DFT results

r2SCAN+rVV10 predicts that C10H20CuN2O6 (space group P2_1/c) has a quadrupole coupling size (Cu) of 66.6 MHz and a highest NQR line (Cu) of 33.7 MHz.
HSE06 predicts that C12H32CuLi2O18 (space group P1) has a theoretical least direct gap of 4.45 eV.